DFT results

r2SCAN run on rhombohedral In6IrO12 (space group R-3), (10-11) facet, terminated by InO2 over In finished: occupied surface-state energy relative to the VBM = 0.11 eV, mean in-plane tensile surface stress = -0.8 N/m
r2SCAN run on Co2ZnGa (space group I4/mmm), (001) surface, ending in ZnGa over 2 Co finished: workfunction = 3.4 eV
HSE06 run on orthorhombic Rb2Co3S4 (space group Ibam), (110) facet, terminated by Rb over 2 S, from the bulk band edges finished: valence band maximum below the vacuum level = 5.0 eV
r2SCAN run on tetragonal La5Si3 (space group I4/mcm), (001) facet, terminated by Si over 2 La finished: workfunction = 3.9 eV
r2SCAN run on cubic GaAs, Sn-vacancy pair (Sn_Ga–V_As) (remark: Sn_Ga–v_As can rearrange into a lower defect) finished: (2+/0) CTL above the VBM = 0.41 eV
r2SCAN+rVV10 run on rhombohedral Sr2MgIr (space group R3m) finished: single-layer strain on separation from the parent crystal = 0.3 %, basal spacing of the crystal = 7.85 Å, shortest interatomic distance between layers = 4.65 Å
HSE06 run on β-Ga2O3 (space group C2/m), Ge-Zr pair (Ge_Ga–Zr_Ga) (remark: at or just beyond a band edge in HSE06) finished: (2+/0) CTL above the VBM = 4.19 eV, (2+/0) CTL below the CBM = -0.01 eV
r2SCAN with HSE06 band edges run on monoclinic Na2Cu4S3 (space group C2/m), H interstitial defect (H_i) finished: (+/−) CTL above the VBM = 0.23 eV, (+/−) CTL below the CBM = 0.55 eV
r2SCAN with HSE06 band edges run on Ca9CdO10 (space group C2/m), F on O's site, site 8j at 0.25 0.1 0.25, in the growth that favours it most finished: E_form (EF at midgap) = 0.55 eV
r2SCAN with HSE06 band edges run on monoclinic Bi2CuSbO6 (space group P21/c), H interstitial defect (H_i) finished: (+/−) CTL above the VBM = 2.11 eV, (+/−) CTL below the CBM = 0.76 eV
r2SCAN run on LuAlO3 (space group Pnma), (010) surface, ending in half a plane of LuO over O, from the bulk band edges finished: valence band maximum below the vacuum level = 5.9 eV
r2SCAN run on khatyrkite (CuAl2), dilute solid solution of manganese (remark: it replaces Cu; with a chemical potential of -0.48 eV for the replaced atom) finished: solution energy relative to the elemental solute = -0.07 eV